Computed values

ScCuIn (P6_3/mmc)
functional: DFT-PBEsol
elastic Debye temperature: 326.7 K

MgHfCu2 (P4/mmm)
functional: PET-OMat-S (machine-learned potential)
elastic constant C44: 48.14 GPa
Poisson's ratio (Hill average): 0.319